Computed values

hafnium dioxide, PKA on the Hf sublattice, baddeleyite, monoclinic angle β = 99°, a < b < c, 7 O nearest neighbours, 192-atom box at 0 K, PKA kicked along [-0.6 -0.44 1], 25° off the direction to a bonded neighbour, path passing 0.9 Å from the O atom 2.0 Å in front / r2SCAN molecular dynamics (remark: not checked against measurements) / energy stored in the relaxed damage (after a recoil of 17.2 eV) 2.85 eV / energy stored in the relaxed damage (after a recoil of 35.7 eV) 2.84 eV / energy stored in the relaxed damage (after a recoil of 42.8 eV) 2.84 eV
Cl at a subsurface interstitial site of the Si-terminated hexagonal-phase MoSi₂(10-11) surface, 1.4 Cl atoms/nm², lowest-energy site within 2.15 Å below the surface / r2SCAN+rVV10 on rescaled rev-vdW-DF2 geometries (remark: the same calculation in rev-vdW-DF2 missed its lab check on pure metals; metastable, as a structure with a displaced host atom lies over 1 eV lower) / absorption energy (Cl taken from gaseous HCl minus ½ H2, negative if exothermic) 6.71 eV / energy relative to Cl on the surface 8.10 eV
pentatitanium trisilicide in No. 193, Nbᵢ migration / DFT-r2SCAN / magnetic moment of Nb (at the transition state) 0 μB / relaxation volume (at the transition state) 18.8 Å³ / shortest Nb-Ti distance (at the transition state) 2.33 Å / shortest Nb-Si distance (at the transition state) 2.92 Å
bare Ge(100) showing the p(2×2) buckled-dimer structure, reaction Zr(NMe2)4 → Zr(NMe2)3* + NMe2* (dissociative adsorption), 1.28 nm² slab cell / r2SCAN+rVV10 / length of the new Zr-Ge bond in the product 2.73 Å / length of the new N-Ge bond in the product 1.88 Å
Si dangling bond (backed by three C) with added NH2 near the interface of nitrided SiO2 on the polar faces of 4H-SiC, 0.7 Å from interface 1 into the 4H-SiC, Si-face (0001) 4H-SiC in contact with nitrided SiO₂ / HISS (remark: one site in one model; the site was built around H, so may be tight; a lower structure may be missing; its depth differs with its charge; not checked against measurements) / binding energy (positive if bound) relative to a free NH2 radical (charge 0 before and after) 4.56 eV / binding energy (positive if bound) relative to a free NH2 radical (Fermi level at the VBM of 4H-SiC) 2.74 eV / binding energy (positive if bound) relative to a free NH2 radical (Fermi level at mid-gap of 4H-SiC) 4.56 eV / binding energy (positive if bound) relative to a free NH2 radical (Fermi level at the CBM of 4H-SiC) 4.20 eV
Si in Fd-3m, interstitial Mn at the Frank partial of interstitial type, Burgers vector 1/3⟨111⟩, line along ⟨110⟩, fault plane (111), core structure: 5/7 ring, with every atom fourfold, one defect per 15.4 Å of line / DFT-r2SCAN (remark: this method missed its lab check) / binding energy to the dislocation (positive if they attract, Fermi level 0.16 eV above the valence band) 0.68 eV / binding energy to the dislocation (positive if they attract, Fermi level 0.42 eV above the valence band) 0.83 eV
amorphous InGaZnO4 of low density (5.53 g/cm³), O atom (neighbours Zn at 1.94 Å (which has 4 O), Zn at 1.97 Å (2 O), Ga at 1.97 Å (4 O), In at 2.15 Å (5 O); 3.28 Å from the defect) at an O vacancy holding one H (charge 0; as H on metal; the missing O was bonded to 1 In and 2 Zn; nearest metals Zn at 1.5 Å, Zn at 2.2 Å, In at 2.3 Å, Ga at 3.0 Å and Zn at 3.4 Å) / HSE06 on r2SCAN geometries (remark: not checked against measurements; a learned potential made the glass; it may ionize in a larger cell; this form is never the stable one in HSE06) / isotropic ¹⁷O hyperfine coupling -31.5 MHz / principal ¹⁷O hyperfine value (smallest in size) -24.9 MHz / principal ¹⁷O hyperfine value (middle in size) -25.1 MHz / principal ¹⁷O hyperfine value (largest in size) -44.5 MHz
*CH₃CHCHC → *CH₂CHCHC + *H on the Al/Ru-terminated RuAl(110) facet / harmonic transition-state theory on rev-vdW-DF2 (remark: this method missed its lab check on barriers) / log10 of the forward rate constant in s⁻¹ (200 °C) 7.6 / log10 of the forward rate constant in s⁻¹ (300 °C) 8.3 / log10 of the forward rate constant in s⁻¹ (400 °C) 8.9 / log10 of the backward rate constant in s⁻¹ (300 °C, per site at unit coverages) 6.8
zinc blende gallium(III) arsenide in No. 216, cobalt interstitial, 300 K, defect conc. 1E20/cm3, q = +1, 2 unpaired e⁻, relaxation-time approx., excl. free-carrier scattering / HSE06 (partly with r2SCAN force constants) + T-matrix and Boltzmann transport (remark: the same calculation in r2SCAN missed its lab check on dopants that give free carriers; the defect's scattering is probably a little low; leaves out scattering by the defect's spin or reorientation) / phonon frequency (below which 50% of the heat is carried) 1.6 THz / phonon mean free path (below which 50% of the heat is carried) 220 nm
interstitial H in amorphous Sn-Zn oxide (Sn:Zn = 1:2), 154-atom sample no. 5 / r2SCAN + transition-state theory (remark: a learned potential made the glass; the activation energy is too high, to judge by measurements on In-Ga-Zn oxides) / activation energy of the defect's diffusivity (charge +1, 100 to 400 °C) 0.97 eV / log10 of the diffusivity's Arrhenius prefactor in cm²/s (charge +1, 100 to 400 °C) -1.7
α-aluminium oxide in No. 167, carbon–silicon complex (C_Al–Si_Al), charge -1, C1 symmetry, local vibrational mode: the highest of 5 / HSE06 at r2SCAN's lattice (remark: its lab check passed, but had no case like this) / harmonic wavenumber 1207 cm-1
pristine wurtzite ZnO(10-10), surface Zn atom (bonded to 3 O, and to Cl of the adsorbate; 0.1 Å below the adsorbate-free surface's top heavy atom) beside the adsorbed product of the step Si2Cl6 → SiCl3* + SiCl3* (SiCl3 = trichlorosilyl), θ = 0.75 nm⁻² / r2SCAN+rVV10 (remark: the product may have lower forms) / shortest bond length Zn-O 1.88 Å / longest bond length Zn-O 1.98 Å / bond length Zn-Cl (to the adsorbate) 2.42 Å
the reaction RhH(CO)4* → Rh(CO)4* + H* on Rh(111) precovered with 7.9 O per nm², 1.01 nm² cell / r2SCAN+rVV10//rev-vdW-DF2 (remark: the same calculation in rev-vdW-DF2 missed its lab check on clean surfaces' barriers; the layer rearranges into a higher form than its reference, and a lower one may exist; the search may have missed a lower arrangement of the layer; the saddle is mainly another motion than the bond's breaking; the slab's lower magnetic state isn't used; it binds differently on the clean surface; the clean surface's value is doubtful) / energy of the transition state less that on the clean surface, both relative to the gas 2.13 eV
bare molybdenum (110) substrate, band of the antisymmetric Mo-C stretch of C bonded to three Mo, O and W (the highest in wavenumber of 3 such; one mode per cell) at the reacting site after the step W(CO)6 → W(CO)5* + CO*, lateral cell size 1.1 nm² / DFT-PBEsol (remark: not checked against measurements; the product may have lower forms) / infrared intensity (per cell, field normal to the surface) 0.3 km/mol
3C-SiC(001)-2×1 with H on all other surface sites, reaction BH3(g) → BH2* + H* (dissociative adsorption) at the two atoms of one dimer (bare Si and bare Si), 1.52 nm² slab cell / r2SCAN+rVV10 / B-Si distance at the transition state (a bond that the reaction forms) 2.02 Å / H-Si distance at the transition state (a bond that the reaction forms) 2.53 Å / B-H distance at the transition state (a bond that the reaction breaks) 1.25 Å / lower bound on the transition state's imaginary frequency 247 cm-1
cubic indium(III) phosphide in No. 216, beryllium–magnesium complex (Be_In–Mg_In), net charge 0 e / DFT-r2SCAN (remark: such values missed their lab check, which had only other elements; one k-point can split like atoms by about 0.3 eV) / initial-state In 3d binding-energy shift from the perfect crystal (mean over 2 atoms 5.3 Å from the defect's centre) -0.09 eV / initial-state In 3d binding-energy shift from the perfect crystal (mean over 2 atoms 5.4 Å from the defect's centre) -0.03 eV / initial-state In 3d binding-energy shift from the perfect crystal (one atom 6.2 Å from the defect's centre) -0.05 eV / initial-state In 3d binding-energy shift from the perfect crystal (one atom 6.6 Å from the defect's centre) 0.75 eV